DFT results

crystal  space group  case  theory  remark  energy of substitution [eV]
InPt$_2$Ba$_5$  Fmmm  Cd on the In site, 1 of 4 replaced  PET-OMAD-S (machine-learned potential)  -  0.43
BiAuSr  P6$_3$/mmc  Se on the Bi site, 1 of 8 replaced  r2SCAN-L  doubtful: it includes the strain energy of another functional's geometry  -0.43